Al3As2P (I-4m2) (-1% biaxial strain in the (001) plane) was studied in DFT (r2SCAN), where its energy relative to the unstrained cell equals 1.787 meV/atom and its mean in-plane stress, positive in tension equals -1.310 GPa.